Calculated properties

triclinic Co$_{2}$F$_{7}$ (P-1, triclinic); HSE; Heyd–Scuseria–Ernzerhof (HSE06) energy gap E$_{g}$ 2.34 eV
trigonal ScCrIrO$_{6}$ (P-31c, trigonal); HSE; Heyd–Scuseria–Ernzerhof (HSE06) energy gap E$_{g}$ 0.58 eV